Computed values

[r²SCAN+D3(BJ)] TeS2 (space group P212121): a-axis length = 5.356 angstrom, lattice parameter b = 6.277 angstrom, length of lattice vector c = 9.924 angstrom, mass density = 3.817 g cm⁻³, mean nearest-neighbor separation = 2.345 angstrom, min. NN distance for Te = 2.281 angstrom
[r²SCAN] tetragonal intermetallic RhAu8 (space group No. 139), -1.5% uniaxial strain along [001]: a-axis length = 8.695 angstrom, length of lattice vector c = 4.073 angstrom, mass density = 18.10 g cm⁻³, mean nearest-neighbor separation = 2.861 angstrom, shortest Rh–neighbor distance in the first coordination shell = 2.864 angstrom, distance from rhodium to the furthest atom in its first coordination sphere = 2.873 angstrom